Relaxed structures from a DFT study of these cases:
- a Si vacancy with added 3 H near the interface of HfSiO4 on Si(001)
- a Si vacancy near the interface of HfSiO4 on Si(001)

They can include metastable forms and reference structures, such as a clean host or a free molecule. Learned potentials proposed many of the starting structures, and made any amorphous part.

A periodic cell (H7Hf19O88Si122, net moment 1 μB), relaxed in r2SCAN:
236
Lattice="10.8885 0 0 0 10.8885 0 -1.2979 0.0441 32.6726" pbc="T T T"
O 1.23 3.944 0.048
O 9.26 1.436 0.13
O 3.612 6.823 0.065
Si 0.27 5.225 0.446
Si 4.844 5.779 0.428
Si 5.647 10.253 0.43
Si 8.12 2.506 0.626
Si 7.454 8.657 0.603
Si 10.364 0.355 0.681
Si 2.304 2.889 0.731
Si 2.567 7.93 0.715
Si 9.35 4.185 1.719
Si 6.5 1.24 1.756
Si 6.477 6.878 1.774
Si 3.863 9.537 1.836
Si 3.866 4.154 1.891
Si 9.209 9.572 1.869
Si 1.064 1.419 2.028
Si 1.125 6.728 2.05
Si 5.213 2.689 3.138
Si 7.913 5.494 3.072
Si 10.58 8.176 3.208
Si 2.49 10.892 3.213
Si 7.877 0.027 3.267
Si 10.604 2.85 3.274
Si 5.15 8.157 3.258
Si 2.529 5.431 3.373
Si 6.59 4.09 4.48
Si 3.83 1.387 4.563
Si 9.25 1.427 4.583
Si 9.216 6.818 4.552
Si 1.106 9.528 4.551
Si 6.523 9.531 4.606
Si 1.104 4.102 4.672
Si 3.851 6.835 4.674
Si 5.168 0.022 5.942
Si 10.639 0.035 5.898
Si 7.905 2.77 5.935
Si 5.247 5.439 5.917
Si 10.602 5.489 5.948
Si 7.889 8.167 5.95
Si 2.468 2.711 5.968
Si 2.453 8.201 5.965
Si 1.098 1.355 7.323
Si 6.547 1.387 7.276
Si 3.852 4.107 7.268
Si 9.265 4.112 7.321
Si 1.089 6.836 7.298
Si 6.559 6.797 7.334
Si 3.813 9.561 7.33
Si 9.281 9.55 7.259
Si 5.203 2.758 8.622
Si 2.476 5.467 8.622
Si -0.254 8.203 8.639
Si 7.912 10.899 8.619
Si 2.454 0.017 8.706
Si -0.26 2.736 8.673
Si 7.919 5.453 8.71
Si 5.18 8.175 8.674
Si 3.848 1.435 9.983
Si 9.242 1.358 10.011
Si 1.137 4.114 10.002
Si 6.537 4.071 10.044
Si 3.806 6.811 10.031
Si 9.3 6.851 10.016
Si 1.087 9.517 10.049
Si 6.569 9.546 10.012
Si 5.213 0.085 11.312
Si 7.88 2.683 11.408
Si 2.519 2.784 11.373
Si 5.163 5.438 11.384
Si -0.214 5.486 11.354
Si 2.45 8.154 11.419
Si 7.936 8.185 11.384
Si -0.297 10.883 11.371
Si 1.129 1.373 12.614
Si 9.317 4.073 12.636
Si 3.811 9.662 12.615
Si 6.644 6.704 12.674
Si 6.503 1.346 12.835
Si 3.85 4.117 12.833
Si 1.102 6.794 12.825
Si 9.253 9.541 12.799
H 4.768 8.976 13.507
H 5.92 7.52 13.672
Si -0.196 2.725 13.922
Si 2.454 0.057 13.996
Si 7.946 5.329 14.022
Si 5.174 2.734 14.237
Si 2.467 5.445 14.224
Si -0.293 8.16 14.158
Si 7.852 10.841 14.205
H 4.342 7.782 14.749
Si 9.327 1.436 15.274
Si 1.058 4.01 15.421
Si 9.109 6.808 15.416
Si 1.178 9.56 15.384
Si 3.691 1.367 15.508
Si 6.635 4.066 15.556
Si 3.76 6.794 15.695
Si 6.751 9.674 15.966
Si -0.121 0.176 16.588
Si -0.482 5.296 16.591
Si 5.654 5.87 16.699
Si 8.376 2.956 16.788
Si 2.021 2.425 16.895
Si 7.344 7.544 16.872
Si 2.713 8.537 16.876
Si 4.912 10.801 16.87
O 9.378 4.192 17.251
O 0.905 1.252 17.357
O 3.859 9.635 17.544
H 9.999 10.311 17.61
O 0.333 6.18 17.685
O 5.283 0.884 18.146
O 8.215 2.032 18.094
H 5.351 5.486 18.101
O 1.994 8.307 18.329
O 2.358 2.966 18.384
O 7.635 7.487 18.491
Hf 0.543 7.173 19.331
Si 4.733 1.02 19.649
O 3.104 0.648 19.668
O 9.878 8.575 19.785
O -0.33 0.451 19.855
Hf 3.142 9.43 19.936
Hf 8.817 1.723 19.961
Hf 1.487 2.111 20.006
O 9.784 5.888 20.016
O 4.12 7.749 20.08
O -0.149 3.266 20.154
O 7.487 0.388 20.307
O 5.05 2.458 20.283
O 4.309 5.059 20.262
O 1.923 6.259 20.316
O 8.289 3.639 20.447
Hf 8.211 7.29 20.369
O 1.23 9.198 20.436
Si -0.266 9.845 20.54
O 5.17 10.551 20.491
Si 9.677 4.39 20.728
Si 3.492 6.387 20.734
Si 4.203 3.642 21.038
O 2.659 3.198 21.115
O 7.561 8.987 21.27
Si 6.595 10.369 21.447
O 7.018 6.227 21.667
O 1.357 0.961 21.915
O 9.306 1.679 22.117
O 3.151 9.778 22.087
O -0.69 9.926 22.095
O 9.92 4.733 22.304
O 3.592 6.596 22.314
O 9.269 7.365 22.352
O 4.862 3.91 22.528
O 5.714 9.251 22.619
Si 2.641 0.313 22.743
O 6.891 0.573 22.66
O 3.809 1.373 22.934
Si 7.992 1.677 23.13
Si 9.635 6.041 23.229
Hf 7.323 8.012 23.203
Hf -0.211 0.41 23.334
Hf 6.526 5.052 23.34
Hf 4.109 8.203 23.34
O 7.295 3.113 23.378
O 5.713 6.972 23.912
O 2.058 8.003 24.034
O 8.226 5.91 24.067
O 1.829 10.916 24.13
Hf 4.566 2.688 24.217
O 0.025 6.187 24.183
O 8.877 1.007 24.363
O 7.819 9.147 24.67
Si 1.322 6.823 24.889
O 5.662 1.297 25.027
O -0.256 10.029 24.969
O 5.608 4.393 25.183
O 2.425 5.67 25.215
O 3.957 9.221 25.174
O 3 3.118 25.34
Hf 1.727 9.434 25.737
Hf 8.84 10.328 25.806
Si 2.515 4.397 26.213
O 0.941 7.679 26.211
Si 5.896 1.097 26.591
Si 4.52 9.266 26.698
O 7.434 0.69 26.931
O 1.056 4.283 26.937
O -1.064 1.182 26.955
O 5.645 8.16 27.065
O 5.058 10.724 27.098
Hf 5.702 4.425 27.223
O 1.194 10.626 27.236
O 5.601 2.496 27.308
O 8.969 9.179 27.411
O 3.576 4.621 27.451
O 3.151 9.097 27.529
O 7.622 4.714 27.736
Si 0.2 0.782 27.825
O 1.128 2.02 28.395
O 5.186 6.145 28.649
Si 5.797 7.652 28.624
Hf 8.401 1.103 28.688
Hf 0.594 4.098 28.784
O 9.565 3.211 28.894
Si 8.467 8.896 28.912
Si 8.643 4.604 28.987
O 7.38 7.681 29.002
O 3.541 0.853 29.051
O -0.926 5.616 29.055
O -0.596 0.311 29.192
O 5.246 3.81 29.546
O 7.835 10.271 29.477
Si 2.313 1.7 29.571
O 1.618 5.72 29.641
O 4.904 8.572 29.587
Hf 3.675 5.049 29.698
Hf 3.347 9.786 29.66
O 7.167 2.081 29.79
O -1.087 8.514 29.822
O 2.406 3.312 29.893
O 1.618 8.773 29.923
O 7.719 4.561 30.33
Si 6.544 3.409 30.432
Hf 0.178 7.021 30.392
O 1.585 0.665 30.598
Hf 0.2 10.101 30.735
O 3.989 5.389 31.584
O 3.862 10.274 31.554
O -0.945 6.102 31.716
H 6.585 8.301 31.907
O 6.115 3.2 31.968
O -1.032 10.794 32.041
O 0.41 8.425 32.056
H 1.714 2.229 32.316

A periodic cell (H7Hf19O88Si122, charge -1), relaxed in r2SCAN:
236
Lattice="10.8885 0 0 0 10.8885 0 -1.2979 0.0441 32.6726" pbc="T T T"
O 1.226 3.941 0.049
O 9.259 1.43 0.13
O 3.606 6.818 0.061
Si 0.266 5.223 0.446
Si 4.84 5.774 0.425
Si 5.642 10.248 0.427
Si 8.119 2.501 0.627
Si 7.45 8.653 0.605
Si 10.362 0.348 0.682
Si 2.3 2.887 0.734
Si 2.563 7.926 0.714
Si 9.346 4.181 1.721
Si 6.496 1.236 1.755
Si 6.472 6.873 1.774
Si 3.858 9.533 1.834
Si 3.862 4.152 1.894
Si 9.204 9.568 1.872
Si 1.06 1.414 2.028
Si 1.12 6.725 2.05
Si 5.209 2.686 3.14
Si 7.908 5.49 3.074
Si 10.575 8.172 3.212
Si 2.485 10.887 3.215
Si 7.871 0.024 3.27
Si 10.6 2.845 3.276
Si 5.143 8.152 3.257
Si 2.523 5.428 3.376
Si 6.585 4.086 4.485
Si 3.824 1.383 4.566
Si 9.245 1.424 4.587
Si 9.21 6.814 4.556
Si 1.101 9.525 4.556
Si 6.515 9.526 4.607
Si 1.098 4.098 4.675
Si 3.845 6.833 4.677
Si 5.162 0.017 5.947
Si 10.633 0.033 5.904
Si 7.9 2.767 5.941
Si 5.241 5.436 5.922
Si 2.462 2.707 5.973
Si 10.595 5.485 5.952
Si 2.448 8.198 5.971
Si 7.88 8.164 5.953
Si 1.092 1.352 7.331
Si 6.542 1.381 7.279
Si 3.845 4.103 7.273
Si 9.258 4.11 7.33
Si 1.082 6.833 7.303
Si 6.552 6.794 7.342
Si 9.27 9.548 7.262
Si 3.806 9.558 7.34
Si 5.197 2.751 8.625
Si 2.469 5.464 8.627
Si -0.266 8.2 8.641
Si 7.906 10.896 8.626
Si 2.446 0.013 8.717
Si -0.267 2.734 8.683
Si 7.912 5.451 8.721
Si 5.174 8.174 8.683
Si 3.846 1.431 9.994
Si 9.234 1.356 10.022
Si 1.13 4.113 10.01
Si 6.528 4.061 10.05
Si 3.796 6.809 10.037
Si 9.291 6.852 10.027
Si 6.563 9.545 10.024
Si 1.068 9.515 10.054
Si 5.211 0.084 11.329
Si 7.867 2.676 11.421
Si 2.513 2.782 11.38
Si 5.154 5.43 11.384
Si -0.22 5.487 11.364
Si 2.432 8.156 11.419
Si 7.933 8.189 11.401
Si -0.313 10.877 11.388
Si 1.127 1.367 12.62
Si 9.31 4.07 12.641
Si 3.802 9.647 12.614
Si 6.629 6.7 12.67
Si 3.842 4.116 12.841
Si 1.093 6.798 12.838
Si 9.225 9.561 12.833
Si 6.513 1.329 12.863
H 4.769 8.962 13.495
H 5.916 7.526 13.666
Si -0.203 2.719 13.925
Si 2.467 0.062 14.002
Si 7.941 5.336 14.021
Si 5.168 2.73 14.239
Si 2.457 5.442 14.237
Si -0.304 8.17 14.17
Si 7.813 10.819 14.282
H 4.328 7.732 14.64
Si 9.324 1.43 15.274
Si 1.041 4.011 15.415
Si 9.073 6.835 15.423
Si 1.186 9.571 15.391
Si 3.707 1.359 15.528
Si 6.629 4.069 15.549
Si 3.792 6.8 15.659
Si 6.488 9.491 15.723
Si -0.11 0.193 16.598
Si -0.507 5.308 16.57
Si 5.676 5.886 16.695
Si 8.374 2.959 16.773
Si 2.03 2.437 16.883
Si 7.311 7.621 16.875
Si 2.752 8.545 16.852
Si 4.965 10.772 16.852
O 9.363 4.203 17.244
O 0.918 1.265 17.386
O 3.847 9.656 17.601
H 10.018 10.321 17.619
O 0.318 6.173 17.677
O 5.298 0.88 18.14
O 8.21 2.055 18.097
H 5.309 5.462 18.071
O 2.028 8.255 18.302
O 2.367 2.992 18.373
O 7.628 7.493 18.505
Hf 0.552 7.175 19.304
Si 4.744 1.025 19.633
O 3.111 0.664 19.671
O -0.336 0.467 19.848
O 9.89 8.575 19.782
Hf 8.814 1.739 19.948
Hf 3.162 9.431 19.854
Hf 1.488 2.11 19.964
O 9.79 5.894 20.019
O -0.152 3.269 20.148
O 4.119 7.75 20.11
O 7.494 0.4 20.311
O 5.056 2.463 20.279
O 4.299 5.064 20.263
O 1.911 6.263 20.325
Hf 8.221 7.3 20.351
O 1.249 9.236 20.372
O 8.29 3.65 20.464
Si -0.252 9.856 20.515
O 5.175 10.554 20.483
Si 9.684 4.398 20.727
Si 3.478 6.386 20.742
Si 4.194 3.64 21.024
O 2.653 3.191 21.099
O 7.568 8.994 21.269
Si 6.597 10.373 21.434
O 7.02 6.234 21.668
O 1.352 0.969 21.906
O 9.306 1.681 22.123
O 3.148 9.775 22.071
O -0.663 9.922 22.077
O 9.932 4.738 22.304
O 3.575 6.581 22.326
O 9.267 7.371 22.371
O 4.854 3.911 22.518
O 5.713 9.25 22.61
Si 2.638 0.308 22.719
O 6.889 0.566 22.66
O 3.806 1.369 22.931
Si 7.985 1.675 23.126
Si 9.631 6.039 23.233
Hf 7.315 8.012 23.189
Hf -0.21 0.416 23.31
Hf 6.519 5.062 23.318
Hf 4.094 8.212 23.308
O 7.271 3.102 23.38
O 5.706 6.971 23.897
O 2.043 8.003 24.026
O 8.222 5.889 24.067
O 1.828 10.913 24.113
Hf 4.578 2.682 24.195
O 0.015 6.18 24.201
O 8.87 1.004 24.362
O 7.815 9.134 24.674
Si 1.316 6.823 24.889
O 5.663 1.29 25.024
O -0.256 10.03 24.959
O 5.608 4.394 25.183
O 2.424 5.675 25.219
O 3.95 9.211 25.166
O 3.012 3.121 25.327
Hf 1.719 9.439 25.713
Hf 8.839 10.325 25.788
Si 2.523 4.393 26.203
O 0.942 7.684 26.21
Si 5.895 1.091 26.586
Si 4.514 9.26 26.687
O 7.433 0.681 26.929
O 1.063 4.271 26.931
O -1.064 1.183 26.954
O 5.642 8.154 27.058
O 5.056 10.716 27.092
Hf 5.704 4.418 27.206
O 1.202 10.632 27.222
O 5.606 2.488 27.31
O 3.579 4.614 27.448
O 8.976 9.184 27.407
O 3.153 9.091 27.531
O 7.625 4.707 27.73
Si 0.201 0.777 27.817
O 1.126 2.015 28.397
O 5.191 6.138 28.645
Si 5.798 7.647 28.615
Hf 8.403 1.094 28.679
Hf 0.597 4.093 28.777
O 9.568 3.206 28.891
Si 8.471 8.893 28.903
Si 8.644 4.598 28.981
O 7.383 7.678 28.989
O 3.536 0.847 29.054
O -0.926 5.611 29.05
O -0.592 0.299 29.184
O 7.837 10.264 29.476
Si 2.309 1.695 29.574
O 5.245 3.801 29.552
O 1.618 5.715 29.636
O 4.909 8.562 29.585
Hf 3.35 9.775 29.649
Hf 3.68 5.043 29.691
O 7.173 2.076 29.786
O -1.087 8.506 29.817
O 2.406 3.308 29.891
O 1.618 8.771 29.92
O 7.72 4.556 30.325
Si 6.548 3.401 30.43
Hf 0.178 7.015 30.39
O 1.577 0.668 30.606
Hf 0.199 10.097 30.734
O 3.861 10.265 31.548
O 3.985 5.386 31.579
O -0.946 6.096 31.713
H 6.581 8.296 31.909
O 6.12 3.194 31.966
O -1.038 10.786 32.038
O 0.408 8.42 32.052
H 1.711 2.23 32.318

A periodic cell (H7Hf19O88Si122, charge +1), relaxed in HSE06:
236
Lattice="10.8885 0 0 0 10.8885 0 -1.2979 0.0441 32.6726" pbc="T T T"
O 1.213 3.924 0.09
O 3.613 6.806 0.105
O 9.259 1.414 0.16
Si 4.841 5.759 0.441
Si 0.263 5.212 0.464
Si 5.639 10.233 0.455
Si 8.119 2.488 0.633
Si 7.443 8.642 0.631
Si 10.36 0.332 0.703
Si 2.562 7.913 0.728
Si 2.292 2.871 0.753
Si 9.346 4.166 1.732
Si 6.499 1.221 1.766
Si 6.471 6.856 1.79
Si 3.861 4.135 1.903
Si 3.86 9.51 1.86
Si 9.199 9.555 1.89
Si 1.058 1.397 2.049
Si 1.119 6.712 2.064
Si 5.209 2.668 3.143
Si 7.907 5.473 3.08
Si 10.572 8.156 3.219
Si 2.485 10.868 3.225
Si 7.869 0.01 3.278
Si 10.596 2.83 3.285
Si 5.146 8.127 3.271
Si 2.523 5.411 3.38
Si 6.585 4.066 4.484
Si 3.827 1.365 4.564
Si 9.245 1.407 4.591
Si 9.209 6.795 4.556
Si 1.1 9.505 4.557
Si 6.519 9.507 4.608
Si 1.1 4.081 4.675
Si 3.847 6.804 4.686
Si 10.634 0.012 5.9
Si 7.9 2.751 5.937
Si 5.241 5.402 5.927
Si 10.593 5.465 5.943
Si 7.883 8.144 5.95
Si 5.165 10.887 5.937
Si 2.463 2.686 5.965
Si 2.448 8.176 5.962
Si 1.093 1.334 7.318
Si 6.546 1.359 7.266
Si 3.845 4.061 7.279
Si 9.261 4.091 7.317
Si 1.085 6.808 7.284
Si 6.553 6.772 7.326
Si 3.808 9.538 7.319
Si 9.275 9.53 7.256
Si 5.204 2.702 8.63
Si 2.463 5.434 8.606
Si -0.259 8.17 8.62
Si 7.912 10.884 8.613
Si -0.264 2.714 8.666
Si 7.911 5.431 8.697
Si 5.171 8.157 8.656
Si 2.453 10.879 8.696
Si 9.237 1.346 10.006
Si 3.831 1.382 10.008
Si 6.53 4.041 10.021
Si 1.131 4.086 9.993
Si 3.802 6.781 9.993
Si 9.295 6.829 9.993
Si 1.066 9.517 10.023
Si 6.574 9.513 9.987
Si 5.151 5.406 11.341
Si -0.235 5.46 11.328
Si 5.26 0.024 11.361
Si 7.869 2.673 11.396
Si 2.523 2.768 11.372
Si 2.405 8.077 11.387
Si 7.95 8.177 11.356
Si -0.304 10.867 11.367
Si 3.605 9.742 12.467
Si 1.125 1.363 12.595
Si 9.281 4.085 12.625
Si 6.593 6.73 12.598
Si 3.839 4.121 12.817
Si 1.05 6.762 12.815
Si 9.235 9.548 12.789
Si 6.509 1.361 12.855
H 5.759 7.626 13.441
Si -0.205 2.744 13.919
Si 7.897 5.376 14.01
Si 2.445 0.053 14.059
Si -0.32 8.158 14.133
Si 5.167 2.764 14.225
Si 2.437 5.435 14.2
Si 7.882 10.888 14.209
H 4.124 7.849 14.451
H 5.661 9.031 14.837
Si 9.312 1.488 15.274
Si 1.036 4.026 15.421
Si 9.084 6.829 15.401
Si 1.121 9.553 15.381
Si 3.698 1.417 15.51
Si 3.726 6.894 15.537
Si 6.608 4.112 15.552
Si 6.621 9.642 15.813
Si -0.156 0.198 16.562
Si -0.502 5.329 16.579
Si 5.616 5.981 16.582
Si 8.355 2.998 16.799
Si 2.704 8.576 16.848
Si 1.996 2.437 16.886
Si 7.344 7.594 16.871
Si 4.911 10.847 16.872
O 9.356 4.232 17.234
O 0.914 1.235 17.289
O 3.852 9.671 17.475
H 9.965 10.341 17.588
O 0.312 6.222 17.653
H 5.16 5.641 17.956
O 8.212 2.064 18.09
O 5.303 0.889 18.155
O 2.025 8.299 18.298
O 2.324 2.958 18.373
O 7.642 7.521 18.473
Hf 0.564 7.193 19.314
O 3.124 0.669 19.664
Si 4.751 1.038 19.659
O -0.334 0.463 19.842
O 9.894 8.586 19.772
Hf 8.818 1.737 19.971
Hf 1.51 2.14 20.046
O 9.805 5.904 20.006
Hf 3.164 9.455 19.975
O 4.136 7.772 20.05
O -0.133 3.281 20.163
O 7.48 0.412 20.31
O 5.063 2.482 20.273
O 4.339 5.084 20.254
O 1.951 6.28 20.286
O 8.312 3.659 20.438
Hf 8.224 7.303 20.368
O 1.24 9.215 20.394
Si -0.256 9.86 20.526
O 5.175 10.569 20.501
Si 9.696 4.411 20.725
Si 3.514 6.412 20.713
Si 4.235 3.673 21.037
O 2.69 3.236 21.116
O 7.571 9.001 21.265
Si 6.605 10.38 21.455
O 7.045 6.246 21.664
O 1.373 0.979 21.913
O 9.309 1.68 22.111
O 3.153 9.796 22.089
O -0.658 9.937 22.079
O 9.936 4.755 22.296
O 3.606 6.638 22.287
O 9.283 7.381 22.335
O 4.89 3.926 22.525
O 5.725 9.259 22.617
O 6.908 0.577 22.668
Si 2.649 0.332 22.752
O 3.811 1.391 22.941
Si 8.006 1.682 23.135
Si 9.653 6.063 23.218
Hf 7.34 8.021 23.199
Hf -0.204 0.412 23.338
Hf 6.555 5.055 23.348
O 7.321 3.121 23.377
Hf 4.132 8.207 23.361
O 5.731 6.978 23.902
O 2.086 8.003 24.049
O 1.828 0.039 24.126
O 8.247 5.937 24.057
Hf 4.568 2.71 24.224
O 0.041 6.209 24.167
O 8.897 1.013 24.361
O 7.843 9.148 24.665
Si 1.331 6.83 24.894
O 5.661 1.323 25.031
O -0.251 10.041 24.965
O 5.626 4.401 25.177
O 2.42 5.673 25.231
O 3.957 9.232 25.191
O 3.007 3.135 25.346
Hf 1.728 9.442 25.743
Hf 8.846 10.329 25.815
Si 2.517 4.401 26.226
O 0.939 7.69 26.205
Si 5.899 1.111 26.591
Si 4.513 9.288 26.715
O 7.431 0.684 26.93
O 9.816 1.175 26.974
O 1.065 4.274 26.951
O 5.631 8.18 27.084
O 5.047 10.749 27.096
Hf 5.709 4.437 27.229
O 1.179 10.63 27.234
O 5.623 2.51 27.309
O 8.966 9.183 27.422
O 3.583 4.622 27.459
O 3.144 9.121 27.542
O 7.624 4.723 27.75
Si 0.192 0.777 27.84
O 1.12 2.012 28.412
Si 5.783 7.659 28.637
Hf 8.394 1.099 28.692
O 5.178 6.149 28.653
Hf 0.589 4.09 28.792
O 9.559 3.208 28.896
Si 8.461 8.896 28.919
Si 8.64 4.597 28.998
O 7.366 7.692 29.01
O 3.53 0.845 29.082
O -0.928 5.604 29.075
O -0.603 0.309 29.206
O 7.836 10.27 29.485
Si 2.3 1.691 29.588
O 5.252 3.819 29.56
O 4.886 8.565 29.603
Hf 3.671 5.04 29.708
O 1.609 5.709 29.655
Hf 3.336 9.783 29.686
O 7.166 2.079 29.796
O -1.098 8.504 29.832
O 2.398 3.304 29.899
O 1.603 8.774 29.937
O 7.721 4.552 30.341
Si 6.548 3.403 30.44
Hf 0.165 7.008 30.401
O 1.573 0.656 30.613
Hf 0.186 10.09 30.745
O 3.975 5.374 31.6
O 3.849 10.259 31.587
O -0.941 6.086 31.74
H 6.577 8.286 31.939
O 6.126 3.186 31.977
O 0.416 8.407 32.067
O -1.031 10.765 32.075
H 1.689 2.213 32.33

A periodic cell (H7Hf19O88Si122, net moment 1 μB), relaxed in HSE06:
236
Lattice="10.8885 0 0 0 10.8885 0 -1.2979 0.0441 32.6726" pbc="T T T"
O 1.212 3.934 0.091
O 3.607 6.813 0.099
O 9.259 1.421 0.16
Si 4.836 5.767 0.448
Si 0.26 5.219 0.473
Si 5.637 10.242 0.46
Si 8.119 2.493 0.64
Si 7.44 8.651 0.64
Si 10.359 0.34 0.708
Si 2.56 7.92 0.734
Si 2.289 2.882 0.762
Si 9.341 4.174 1.739
Si 6.497 1.231 1.773
Si 6.466 6.865 1.797
Si 3.858 4.144 1.913
Si 3.855 9.521 1.861
Si 9.198 9.565 1.897
Si 1.055 1.406 2.054
Si 1.116 6.721 2.071
Si 7.903 5.482 3.089
Si 5.206 2.678 3.153
Si 10.57 8.166 3.229
Si 2.482 10.878 3.233
Si 7.867 0.02 3.288
Si 10.593 2.84 3.292
Si 5.139 8.14 3.276
Si 2.52 5.421 3.39
Si 6.581 4.077 4.495
Si 3.823 1.375 4.576
Si 9.242 1.418 4.601
Si 9.205 6.806 4.565
Si 1.097 9.516 4.569
Si 6.512 9.518 4.615
Si 1.095 4.09 4.684
Si 3.842 6.819 4.693
Si 10.632 0.025 5.912
Si 7.896 2.761 5.949
Si 5.236 5.419 5.933
Si 5.16 0.007 5.951
Si 2.459 2.697 5.977
Si 10.591 5.477 5.955
Si 2.445 8.189 5.978
Si 7.875 8.156 5.957
Si 1.094 1.342 7.335
Si 6.538 1.372 7.28
Si 3.841 4.083 7.282
Si 9.258 4.102 7.328
Si 1.078 6.823 7.301
Si 6.547 6.786 7.339
Si 3.805 9.549 7.338
Si 9.265 9.542 7.262
Si 5.189 2.722 8.634
Si 2.463 5.452 8.62
Si -0.268 8.194 8.63
Si 7.904 10.892 8.624
Si -0.267 2.725 8.676
Si 7.908 5.443 8.709
Si 5.171 8.165 8.678
Si 2.45 10.89 8.717
Si 3.851 1.389 10.018
Si 9.237 1.351 10.015
Si 6.526 4.05 10.029
Si 1.133 4.096 10.003
Si 3.791 6.798 10.021
Si 9.294 6.841 10.005
Si 1.072 9.505 10.041
Si 6.566 9.534 10.012
Si -0.228 5.475 11.338
Si 5.215 0.022 11.368
Si 7.865 2.678 11.402
Si 2.519 2.767 11.373
Si 5.152 5.417 11.353
Si 2.428 8.136 11.407
Si 7.942 8.183 11.37
Si -0.298 10.876 11.369
Si 1.129 1.364 12.615
Si 9.285 4.09 12.624
Si 6.603 6.723 12.623
Si 3.785 9.59 12.632
Si 6.501 1.346 12.84
Si 3.841 4.116 12.82
Si 1.077 6.783 12.806
Si 9.242 9.552 12.795
H 5.789 7.591 13.507
Si -0.205 2.746 13.904
Si 2.469 0.037 13.997
Si 7.909 5.368 14.008
Si -0.301 8.165 14.139
Si 5.168 2.748 14.226
Si 2.442 5.438 14.201
Si 7.879 10.887 14.212
H 4.16 7.832 14.483
H 5.652 9.023 14.855
Si 9.326 1.481 15.271
Si 1.041 4.019 15.412
Si 9.098 6.826 15.399
Si 1.154 9.573 15.371
Si 3.685 1.388 15.497
Si 6.616 4.097 15.545
Si 3.749 6.87 15.56
Si 6.623 9.631 15.822
Si -0.133 0.2 16.562
Si -0.496 5.316 16.57
Si 5.635 5.955 16.602
Si 8.361 2.99 16.786
Si 2.716 8.567 16.837
Si 2.009 2.432 16.875
Si 7.353 7.581 16.867
Si 4.911 10.843 16.872
O 9.361 4.224 17.235
O 0.913 1.248 17.326
O 3.852 9.669 17.518
H 9.981 10.342 17.584
O 0.314 6.202 17.663
H 5.212 5.609 17.984
O 8.212 2.067 18.091
O 5.305 0.894 18.154
O 2.038 8.282 18.298
O 2.343 2.967 18.364
O 7.651 7.514 18.479
Hf 0.568 7.186 19.304
O 3.128 0.671 19.668
Si 4.754 1.037 19.655
O -0.334 0.464 19.84
O 9.901 8.581 19.775
Hf 3.169 9.445 19.912
Hf 8.821 1.742 19.957
Hf 1.509 2.133 20.008
O 9.806 5.902 20.013
O 4.137 7.766 20.072
O -0.135 3.277 20.158
O 7.491 0.41 20.31
O 5.067 2.478 20.28
O 4.332 5.08 20.263
O 1.945 6.278 20.297
O 8.312 3.658 20.448
Hf 8.23 7.303 20.36
O 1.25 9.229 20.376
Si -0.247 9.86 20.517
O 5.184 10.567 20.492
Si 9.699 4.407 20.726
Si 3.507 6.407 20.724
Si 4.225 3.664 21.034
O 2.683 3.222 21.104
O 7.573 8.999 21.263
Si 6.61 10.38 21.446
O 7.045 6.245 21.667
O 1.37 0.977 21.905
O 9.314 1.68 22.113
O 3.158 9.791 22.073
O -0.65 9.931 22.073
O 9.941 4.751 22.299
O 3.6 6.626 22.3
O 9.281 7.378 22.345
O 4.879 3.921 22.526
O 5.729 9.262 22.615
Si 2.648 0.323 22.732
O 6.909 0.576 22.663
O 3.807 1.386 22.942
Si 8.005 1.683 23.13
Si 9.649 6.057 23.221
Hf 7.337 8.021 23.193
Hf -0.202 0.414 23.322
Hf 6.548 5.059 23.339
Hf 4.123 8.217 23.34
O 7.313 3.118 23.374
O 5.727 6.979 23.895
O 2.078 8.004 24.044
O 8.244 5.922 24.059
O 1.829 10.918 24.111
Hf 4.565 2.704 24.218
O 0.037 6.204 24.173
O 8.894 1.013 24.358
O 7.845 9.142 24.667
Si 1.326 6.832 24.893
O 5.658 1.319 25.032
O -0.25 10.046 24.961
O 5.623 4.399 25.18
O 2.417 5.677 25.235
O 3.956 9.228 25.185
O 3.005 3.137 25.343
Hf 1.725 9.447 25.731
Hf 8.846 10.331 25.805
Si 2.517 4.402 26.226
O 0.936 7.696 26.202
Si 5.898 1.108 26.591
Si 4.509 9.284 26.71
O 7.432 0.686 26.929
O -1.072 1.18 26.974
O 1.066 4.274 26.954
O 5.627 8.174 27.079
O 5.051 10.742 27.096
Hf 5.707 4.433 27.226
O 1.188 10.645 27.22
O 5.619 2.506 27.311
O 8.97 9.19 27.42
O 3.583 4.623 27.458
O 3.143 9.121 27.54
O 7.624 4.719 27.748
Si 0.195 0.78 27.836
O 1.118 2.015 28.417
Si 5.785 7.658 28.632
Hf 8.398 1.098 28.69
O 5.181 6.148 28.655
Hf 0.59 4.093 28.796
O 9.561 3.208 28.898
Si 8.465 8.898 28.916
Si 8.64 4.596 28.997
O 7.368 7.694 29.001
O 3.527 0.848 29.082
O -0.929 5.603 29.075
O -0.597 0.303 29.2
O 7.839 10.27 29.485
Si 2.298 1.694 29.593
O 5.251 3.817 29.563
O 4.89 8.566 29.599
Hf 3.674 5.042 29.715
O 1.609 5.711 29.658
Hf 3.341 9.785 29.689
O 7.168 2.081 29.79
O -1.096 8.504 29.831
O 2.399 3.307 29.901
O 1.607 8.782 29.939
O 7.72 4.552 30.339
Si 6.548 3.401 30.442
Hf 0.165 7.01 30.412
O 1.57 0.664 30.619
Hf 0.186 10.094 30.752
O 3.972 5.38 31.602
O 3.854 10.263 31.585
O -0.944 6.089 31.742
H 6.572 8.297 31.945
O 6.127 3.184 31.976
O 0.413 8.412 32.067
O -1.036 10.773 32.073
H 1.688 2.227 32.336
